{"formula": "magnesium metagermanate", "sg": "Pna21", "xc": "DFT-r2SCAN", "crystal density [g/cm^3]": 5.24, "formation energy with respect to competing phases [meV/atom]": 100, "cohesive energy E_c [eV/atom]": 5.07, "expt.": "MgGeO3 (ilmenite, R-3): density 4.97 g/cm³"}
{"formula": "Sr2CaICl5", "sg": "Pca21", "xc": "r2SCAN+rVV10", "total magnetic moment per atom [Bohr magnetons per atom]": 0.0}